Simulation summary

Formula; Symmetry; Case; Method; Remark; Result; experimental value
SnFBr; P21/m; -; hybrid DFT (HSE06); -; "calculated widest gap near the Fermi level 3.337 eV; calculated gap between filled and empty levels 3.337 eV"; -
lanthanum iridium boride (LaIr4B4); P4_2/n; -; MS1; -; density of states within about 0.4 eV of the Fermi level 0.322 states/eV per atom; -
Nb3Ir; Pm-3n; Sb substituting for Ir, 25% Sb; hybrid DFT (HSE06); -; density of states within about 0.4 eV of the Fermi level 0.732 states/eV per atom; -
intermetallic Ti2TaNi; P4/mmm; -; SOGGA; doubtful: it relaxed to a cell whose proportions differ from the given one's by over 8%; formation energy -0.18 eV per atom; -
rubidium mercury oxide (Rb4Hg2O); C2/m; (110) slab, 4.1 Å film; DFT-PBEsol; -; density of states within about 0.2 eV of the Fermi level 0.638 states/eV per atom; -
strontium silver zirconium sulfide (Sr2Ag2ZrS5); C2/m; -; DFT (LDA); doubtful: the gap is so narrow that the bands may be inverted; hole mass (harmonic mean over directions) 0.476 m_e; -
intermetallic Co4PdNi; P-6m2; (11-20) slab, 6.3 Å film; hybrid DFT (HSE06); doubtful: it includes the strain energy of another functional's geometry; surface energy 1.56 J/m²; -
zinc tungsten molybdenum nitride (Zn2WMoN4); P-6m2; -; DFT (r2SCAN); -; formation energy -0.41 eV per atom; -
yttrium tantalum nitride (YTaN2); R-3m; O atom occupying a N lattice site (O_N), 1 in 14; DFT (LDA); doubtful: it includes the strain energy of another functional's geometry; substitution energy -1.61 eV; -
NbW4Mo; C2/m; (100) surface, 11.7 Å film; DFT-PBEsol; -; density of states within about 0.2 eV of the Fermi level 0.682 states/eV per atom; -
Nb2MoSi; P42/mmc; -; DFT (r2SCAN); -; formation energy -0.43 eV per atom; -
iron cobalt arsenide (FeCoAs4); P2/m; neutral As vacancy (V_As) (next to 1 As, 2 Co and 1 Fe), 24-atom cell, from the pure elements; TM; doubtful: it includes the strain energy of another functional's geometry; formation energy 3.08 eV; -
Sr2GeO4; P21/c; In substituting for Sr (8-fold site), 1 in 8; hybrid DFT (HSE06); -; substitution energy 5.46 eV; -
indium aluminum arsenide (In2AlAs3); P-3m1; -; DFT (r2SCAN); doubtful; density of states within about 0.4 eV of the Fermi level 0.428 states/eV per atom; -
zirconium titanium tin selenide (ZrTi2SnSe8); C2/m; sheet, 1 layer; rVV10; -; cleavage energy 0.40 J/m²; -
intermetallic W2Ir5Pt; Amm2; neutral W vacancy (V_W) (site 1 of 2), 32-atom cell, from the pure elements; DFT (LDA); doubtful: it includes the strain energy of another functional's geometry; formation energy 2.32 eV; -
niobium tungsten selenide (NbWSe4); Cm; -; r2SCAN+D3(BJ); -; volume 21.1 Å³ per atom; -
zinc silicate-V; -; -; SevenNet-0 (machine-learned potential); -; formation energy -1.97 eV per atom; Zn2SiO4 (willemite, R-3): formation enthalpy = -1636.5 kJ/mol, or -2.4231 eV/atom (298 K)
Sr6Te2SeI6; C2/m; -; r2SCAN+D3(BJ); -; "hole mass (harmonic mean over directions) 0.717 m_e; energy of mixing from Sr2TeI2 and Sr2SeI2 in the R-3m structure 4.990 meV/atom"; -
scandium platinum selenide (Sc6PtSe5); C2/m; neutral Se vacancy (V_Se) (site 1 of 3), 36-atom cell, from the pure elements; DFT-PBEsol; -; formation energy 4.22 eV; -
Sb3SnTe6; Cm; -; r2SCAN+SOC; -; density of states within about 0.2 eV of the Fermi level 0.330 states/eV per atom; -
C15 TaV2; Fd-3m; Hf atom occupying a Ta lattice site (Hf_Ta), 1 in 8; DFT-PBEsol; -; density of states within about 0.4 eV of the Fermi level 1.370 states/eV per atom; -
intermetallic BaPt2In; P6_3/mmc; Rb atom occupying a Ba lattice site (Rb_Ba), 1 in 8; DFT-PBEsol; -; substitution energy 1.91 eV; -
intermetallic Ti2Ni; Fd-3m; Nb atom occupying a Ni lattice site (Nb_Ni), 1 in 8; DFT (r2SCAN); -; density of states within about 0.4 eV of the Fermi level 0.996 states/eV per atom; -
AsS2; C2; sheet, 3 layers; optB88-vdW; -; ionization energy 5.78 eV; -
rubidium potassium arsenide (Rb2KAs); P6_3/mmc; -; hybrid DFT (HSE06); -; calculated band gap 0.47 eV; -
intermetallic Ru3Ni; P-6m2; (11-20) slab, 8.0 Å film; hybrid DFT (HSE06); -; density of states within about 0.2 eV of the Fermi level 0.787 states/eV per atom; -
ScCuIn; P63/mmc; Nb substituting for Sc, 1 in 12; hybrid DFT (HSE06); -; substitution energy 1.21 eV; -
hafnium platinum sulfide (Hf3PtS8); P2/m; sheet, 1 layer; rVV10; -; hole mass (harmonic mean over directions) 0.475 m_e; -
intermetallic FeCo5Ga6; Immm; -; hybrid DFT (HSE06); -; calculated band gap 0.00 eV; -
Nb3Mo3Al2C4; P3m1; -; optB88-vdW; -; density of states within about 0.4 eV of the Fermi level 0.548 states/eV per atom; -
La2YLuO6; R3; neutral O interstitial, 30-atom cell, from the pure elements; MACE-MPA-0 (machine-learned potential); -; formation energy 0.08 eV; -